Formula; Symmetry; Case; Method; Electron affinity χ [eV]
β-mercury sulfide; No. 216; (110) slab, 10.4 Å film; LAK; 5.0
tetragonal scheelite bismuth vanadate; -; (001) slab, 8.7 Å film; LDA+U; 5.0
1T-HfS2; P-3m1; sheet, 1 layer; PBE+D3(BJ); 5.1
ordered SnTe0.25S0.25Se0.5; -; two-dimensional structure; DFT (PBE); 3.4